HfNbO₄ (#11); r2SCAN meta-GGA (remark: doubtful: it includes the strain energy of another functional's geometry); enthalpy of formation: -3.3 eV atom⁻¹
ordered BaZr₀.₅Hf₀.₅O₃ (#123); GGA-PBEsol; enthalpy of formation: -3.4 eV atom⁻¹
δ′-Ti₂N; PW91; mean density of states in a window of roughly ±0.2 eV centred on E_F: 0.417 states/eV per atom
Al₆P₅As (#115), under 3 GPa pressure; GGA-PBEsol; unit-cell parameter a: 3.851 Å; c lattice constant: 16.32 Å; mass per unit volume: 2.687 g/cm3; mean NN distance: 2.353 Å; shortest P–neighbor distance in the first coordination shell: 2.348 Å; maximum first-shell P–neighbour separation r_max: 2.349 Å
InWO₃ (#221), uniaxial [001] strain of +1.5%; PET-OMat-S (machine-learned potential); energy relative to the unstrained structure: 2.115 meV/atom; applied uniaxial stress (σ > 0 for tension): 3.150 GPa
Pb₂TiRuO₆ (#25), (001) in-plane biaxial strain of -1.6%; GGA-PBE; maximum local spin moment: 0.276 μ_B; energy relative to the unstrained structure: 4.365 meV/atom; mean in-plane stress σ_∥ (positive = tensile): -3.352 GPa
Ge₂BiSbTe₅ (#1), P1 ordering, 44% unlike pairs; GGA-PBEsol; V/N: 31 A^3/atom
HfTi₂SiO₈ (#6); GGA-PBEsol; average electron effective mass: 1.08 mₑ
PbZnTe₂, two-dimensional structure, both in-plane lattice constants changed by +0.5%; GGA-PBE (remark: without LO-TO splitting); maximum zone-center phonon frequency (no LO-TO splitting): 193 1/cm
HfSiO4 (P21), -3% biaxial strain in the (001) plane; GGA-PBE (remark: doubtful: it includes the strain energy of another functional's geometry); energy relative to the unstrained structure: 6.129 meV/atom
YScIn₂N₄ (#47), uniaxial [001] strain of +3%; GGA-PBEsol; lowest zone-center optical phonon frequency (negative if imaginary): 95.47 1/cm
ordered Ga₀.₅Al₀.₅N (#160); GGA-PBE; hole eff. mass (directional harmonic avg.): 0.495 mₑ
PbZnSe2 (P-6m2); rev-vdW-DF2; enthalpy of formation: -0.4 eV atom⁻¹
ordered Hf₀.₇₅Zr₀.₂₅S₂ (#121); GGA-PBEsol; unit-cell parameter a: 6.135 Å; c lattice constant: 12.66 Å; mass per unit volume: 6.157 g/cm3; mean NN distance: 2.490 Å
ordered GeSe₀.₅Te₀.₅ (#31), shear strain of +3.38% between the [001] and [010] directions; r2SCAN meta-GGA; hole eff. mass (directional harmonic avg.): 0.207 mₑ
LiPtF₆ (#148), +1% uniaxial deformation along [0001], cell otherwise fixed; AM05; mean density of states in a window of roughly ±0.2 eV centred on E_F: 0.945 states/eV per atom